PBEsol predicts that Fe$_{4}$Pt$_{5}$ (I4/mmm) (remark: without LO-TO splitting) has a top optical phonon of 232 cm⁻¹.